Calculated properties

orthorhombic PdSn3 [Pmmn], -0.5% biaxial strain in the (001) plane; DFT (PBEsol) (remark: doubtful: the k-mesh, or the interpolation on it, may be too coarse); density of states within about 0.2 eV of the Fermi level: 0.464 states/eV per atom
monoclinic TiPtTe4 [P2/m]; LDA (VWN); density of states within about 0.2 eV of the Fermi level: 0.647 states/eV per atom
rhombohedral CaRhF6 [R-3m]; r2SCAN meta-GGA; density of states within about 0.2 eV of the Fermi level: 0.599 states/eV per atom; spin polarisation near the Fermi level: -99.99 %; largest spin moment on one atom: 0.664 μB
Cs2Sc2Bi2S [I4/mmm]; optB88-vdW; density of states within about 0.2 eV of the Fermi level: 0.301 states/eV per atom
hexagonal Mg2CoAl [P63/mmc]; DFT-LDA; density of states within about 0.2 eV of the Fermi level: 0.751 states/eV per atom
orthorhombic LaZnGa [Imma]; DFT (PBEsol); density of states within about 0.2 eV of the Fermi level: 0.497 states/eV per atom; shear modulus (Hill average): 38.85 GPa; Young's modulus (Hill average): 98.74 GPa; energy relative to the Imm2 structure: 43.38 meV/atom; Poisson's ratio (Hill average): 0.271; longitudinal speed of sound in a polycrystal: 4.078 km/s
NbPtS2Se2 [Pm], at 2 GPa; rev-vdW-DF2; density of states within about 0.2 eV of the Fermi level: 0.483 states/eV per atom
Cr3Si-type V3Ni; mBEEF; density of states within about 0.2 eV of the Fermi level: 1.364 states/eV per atom
tetragonal LuB2C2 [P4/mbm], +4.5% shear strain between [110] and [001]; DFT (PBEsol); density of states within about 0.2 eV of the Fermi level: 0.150 states/eV per atom; energy relative to the unstrained cell: 5.067 meV/atom; shear stress: 3.966 GPa
tetragonal TaPd2Cu [I4/mmm]; HISS; density of states within about 0.2 eV of the Fermi level: 0.375 states/eV per atom; mean Fermi velocity: 2.989 10⁵ m/s; shear modulus (Hill average): 79.80 GPa; Young's modulus (Hill average): 213.6 GPa; elastic constant C11: 263.4 GPa; elastic constant C12: 211.7 GPa
Ni5CuAl4 [P4/mmm]; HSE06 hybrid DFT (remark: doubtful); density of states within about 0.2 eV of the Fermi level: 0.308 states/eV per atom
tetragonal Au3Al [I4/mmm]; r2SCAN+rVV10; density of states within about 0.2 eV of the Fermi level: 0.297 states/eV per atom; mean Fermi velocity: 10.42 10⁵ m/s